Computed values

[r²SCAN] TiO2(B) (C2/m), +1% uniaxial strain along [100], other dimensions held: nearest-neighbor distance averaged over all atoms = 1.860 angstrom, smallest first-neighbour distance of oxygen = 1.772 angstrom, longest O–neighbour distance in the first coordination sphere = 2.130 angstrom
[HSE06] ordered Ge₀.₅Si₀.₅O₂ (Cmmm, orthorhombic), fixed SnSiO₄ cell: nearest-neighbor distance averaged over all atoms = 1.883 angstrom, mean Ge-site bond distance (CN = 6) = 1.962 angstrom
[GGA-PBEsol] UFe₂P₂ (P4/nmm, tetragonal), (001) plane strained biaxially by +1.5%, remaining dimensions unchanged: nearest-neighbor distance averaged over all atoms = 2.366 angstrom, smallest first-neighbour distance of uranium = 2.932 angstrom, longest U–neighbour distance in the first coordination sphere = 3.404 angstrom
[HSE06+D3] C₄H₉NO₂Se (P1̄, triclinic), fixed C₄H₉NO₂S cell: nearest-neighbor distance averaged over all atoms = 1.152 angstrom, average distance from the Se site to its first coordination shell = 1.466 angstrom
[r²SCAN] Ta₇W (Cmmm, orthorhombic), uniaxially strained by +2% along [100], zero transverse strain: nearest-neighbor distance averaged over all atoms = 2.843 angstrom, smallest first-neighbour distance of tungsten = 2.819 angstrom, longest W–neighbour distance in the first coordination sphere = 2.819 angstrom
[r2SCAN+D3(BJ)] Hf₂ZrSe₄Te₂ (P3̄m1, trigonal), (0001) plane strained biaxially by +1.5%, remaining dimensions unchanged: nearest-neighbor distance averaged over all atoms = 2.732 angstrom, smallest first-neighbour distance of selenium = 2.668 angstrom, longest Se–neighbour distance in the first coordination sphere = 2.713 angstrom
[r²SCAN] Zr2ScRh3 (Immm), on the lattice of Zr2TiRh3: nearest-neighbor distance averaged over all atoms = 2.682 angstrom, mean Sc-site bond distance (CN = 8) = 2.686 angstrom
[r²SCAN] LaAuCuGa₂ (P4/nmm, tetragonal), (001) plane strained biaxially by +1%, remaining dimensions unchanged: nearest-neighbor distance averaged over all atoms = 2.666 angstrom, smallest first-neighbour distance of copper = 2.425 angstrom, longest Cu–neighbour distance in the first coordination sphere = 2.514 angstrom
[r2SCAN+rVV10] Sc₆SeTe₈ (P3m1, trigonal), (0001) plane strained biaxially by +2%, remaining dimensions unchanged: nearest-neighbor distance averaged over all atoms = 2.870 angstrom, smallest first-neighbour distance of scandium = 2.670 angstrom, longest Sc–neighbour distance in the first coordination sphere = 3.077 angstrom
[GGA-PBEsol] Cs3Cl2Br (P-6m2), +1.6% uniaxial strain along [0001], other dimensions held: nearest-neighbor distance averaged over all atoms = 3.500 angstrom, smallest first-neighbour distance of bromine = 3.586 angstrom, longest Br–neighbour distance in the first coordination sphere = 3.586 angstrom
[GGA-PBEsol] Ir₅Ni (Cmmm, orthorhombic), fixed Co₅Ni cell: nearest-neighbor distance averaged over all atoms = 2.424 angstrom, mean Ir-site bond distance (CN = 12) = 2.449 angstrom
[r²SCAN] tantalum hemicarbide (I4/mcm, tetragonal), fixed Ta₂B cell: nearest-neighbor distance averaged over all atoms = 2.453 angstrom, mean C-site bond distance (CN = 10) = 2.457 angstrom